Formula  System  Functional  Remark  Result
α-quartz SiO2(10-10) (vicinal silanol density 7.6 nm⁻²)  W atom (in F5W; bonded to 5 F, and to O of the surface) of the adsorbed product of the step O-H* + WF6 → O-WF5* + HF, coverage 0.76 per nm²  r2SCAN+rVV10  the product may have lower forms  minimum bond distance r_min(W–F) 1.84 Å; longest W-F bond distance 1.88 Å; adsorbate–surface W–O bond length 1.84 Å; z − z(top heavy atom of the adsorbate-free surface) 1.8 Å
bare GaAs(110)  W atom (bonded to 6 F, and to As of the surface) of intact adsorbed WF6, coverage 0.74 per nm²  r2SCAN+rVV10  -  minimum bond distance r_min(W–F) 1.85 Å; longest W-F bond distance 1.94 Å; adsorbate–surface W–As bond length 2.83 Å; z − z(top heavy atom of the adsorbate-free surface) 2.0 Å